RhPdTe6 [#148] / r2SCAN+rVV10 / ρλ along the worst axis: 22.0 ×10⁻¹⁶ Ω m²
Ga2NiNd [#65] / DFT (r2SCAN) / ρλ along the worst axis: 45.6 ×10⁻¹⁶ Ω m²
B19 PtV / DFT (r2SCAN) / ρλ along the worst axis: 18.2 ×10⁻¹⁶ Ω m²
Ba4AsOTe [#63] / r2SCAN+rVV10 / ρλ along the worst axis: 68.5 ×10⁻¹⁶ Ω m²
Ga2ZnRu4Sc [#123] / DFT (r2SCAN) / ρλ along the worst axis: 10.8 ×10⁻¹⁶ Ω m² / spin polarization of the current: 6 %
CaPd3In2 [P63/mmc] / DFT (r2SCAN) / ρλ along the worst axis: 21.6 ×10⁻¹⁶ Ω m²
YbH2P2O7 [C2/c] / DFT (r2SCAN) / ρλ along the worst axis: 632 ×10⁻¹⁶ Ω m²
TiScP [#62] / DFT (r2SCAN) / ρλ along the worst axis: 67.6 ×10⁻¹⁶ Ω m²
Al6ScY [#187] / DFT (r2SCAN) / ρλ along the worst axis: 18.8 ×10⁻¹⁶ Ω m²
Zn3MgK2F12 [#166] / DFT (r2SCAN) / ρλ along the worst axis: 125 ×10⁻¹⁶ Ω m² / spin polarization of the current: -100 %
Ca2Ag3Al4Sn [P-4m2] / DFT (r2SCAN) / ρλ along the worst axis: 21.8 ×10⁻¹⁶ Ω m²
ZrSc2S [#160] / DFT (r2SCAN) / ρλ along the worst axis: 19.3 ×10⁻¹⁶ Ω m²
ZnZrSi [#62] / DFT (r2SCAN) / ρλ along the worst axis: 46.9 ×10⁻¹⁶ Ω m²
Ti2Sc [#59] / DFT (r2SCAN) / ρλ along the worst axis: 32.8 ×10⁻¹⁶ Ω m² / spin polarization of the current: -3 %
TiHf2MgN4 [#74] / DFT (r2SCAN) / ρλ along the worst axis: 13.7 ×10⁻¹⁶ Ω m²
HfNi2Ge [#194] / DFT (r2SCAN) / ρλ along the worst axis: 19.9 ×10⁻¹⁶ Ω m²
Bi6Au3Pt [#14] / r2SCAN+rVV10 / ρλ along the worst axis: 22.5 ×10⁻¹⁶ Ω m²
Co6TiSi6 [#191] / DFT (r2SCAN) / ρλ along the worst axis: 40.2 ×10⁻¹⁶ Ω m² / spin polarization of the current: -3 %
IrMnHf2 [#123] / DFT (r2SCAN) / ρλ along the worst axis: 24.0 ×10⁻¹⁶ Ω m²
InCu2PdSc4 [#166] / DFT (r2SCAN) / ρλ along the worst axis: 13.4 ×10⁻¹⁶ Ω m²
CaRh2GeSi [I4mm] / DFT (r2SCAN) / ρλ along the worst axis: 20.0 ×10⁻¹⁶ Ω m²
PtPdNa4H4 [#123] / DFT (r2SCAN) / ρλ along the worst axis: 725 ×10⁻¹⁶ Ω m²
Au6PtMg5 [#71] / DFT (r2SCAN) / ρλ along the worst axis: 14.5 ×10⁻¹⁶ Ω m²
TaCaSr2O6 [#12] / DFT (r2SCAN) / ρλ along the worst axis: 79.1 ×10⁻¹⁶ Ω m² / spin polarization of the current: -100 %
La3Rh2Pd2Ge4 [Immm] / DFT (r2SCAN) / ρλ along the worst axis: 29.8 ×10⁻¹⁶ Ω m²
PtNi4Fe [#65] / DFT (r2SCAN) / ρλ along the worst axis: 9.74 ×10⁻¹⁶ Ω m² / spin polarization of the current: 60 %
GaZn2Mg2 [#71] / DFT (r2SCAN) / ρλ along the worst axis: 13.9 ×10⁻¹⁶ Ω m²
Co2ZrSi2 [#139] / DFT (r2SCAN) / ρλ along the worst axis: 17.0 ×10⁻¹⁶ Ω m²
VTi [#11] / DFT (r2SCAN) / ρλ along the worst axis: 27.4 ×10⁻¹⁶ Ω m²
GaNi9B8 [#63] / DFT (r2SCAN) / ρλ along the worst axis: 24.2 ×10⁻¹⁶ Ω m²
RuCoCaSi2 [#119] / DFT (r2SCAN) / ρλ along the worst axis: 16.3 ×10⁻¹⁶ Ω m²
Ca2Pt4ZnSi3 [P-4m2] / DFT (r2SCAN) / ρλ along the worst axis: 25.8 ×10⁻¹⁶ Ω m²